DFT results

We ran DFT-r2SCAN on rhombohedral Mg2TiSnO6 in R-3 and found that its theoretical VBM–CBM gap is 4.03 eV. We ran DD-RSH-CAM with spin-orbit coupling on Cd4SeS3 in I4/mmm and found that its theoretical VBM–CBM gap is 1.11 eV.